DFT results

Q: What does r²SCAN+rVV10 give for Ba6Bi2AsN (P21/c)?
A: The elastic stiffness constant C11 is 41.6 GPa, the elastic stiffness constant C12 is 27.4 GPa, the elastic stiffness constant C13 is 25.4 GPa, the elastic stiffness constant C22 is 46.6 GPa, the elastic stiffness constant C23 is 20.6 GPa and the elastic stiffness constant C33 is 56.3 GPa.

Task: estimate the r²SCAN+rVV10 result for C16H15NO (P1).
Answer: elastic stiffness constant C45 -0.1 GPa, elastic stiffness constant C46 -1.0 GPa and elastic stiffness constant C56 -0.8 GPa

Task: estimate the r²SCAN result for Y2RhGa (P4/mmm).
Answer: elastic stiffness constant C11 134 GPa, elastic stiffness constant C12 75.2 GPa, elastic stiffness constant C13 66.5 GPa, elastic stiffness constant C33 111 GPa, elastic stiffness constant C44 37.1 GPa and elastic stiffness constant C66 44.3 GPa

Q: What does r²SCAN give for Pd4Ag (R-3m)?
A: The elastic stiffness constant C11 is 249 GPa, the elastic stiffness constant C12 is 129 GPa, the elastic stiffness constant C13 is 118 GPa, the elastic stiffness constant C33 is 261 GPa, the elastic stiffness constant C44 is 41.6 GPa and the elastic stiffness constant C14 is -18.1 GPa.